Computed values

- Co1 S2 Se2 V2 (Cm, monoclinic), biaxially strained by +1% in the (001) plane: WC N(E) within ~0.2 eV of EF 0.674 states/eV per atom